DFT results

At the GGA-PBEsol level, Sn2GeSi [P-4m2] (remark: without LO-TO splitting) shows a highest zone-center phonon frequency of 328 cm⁻¹.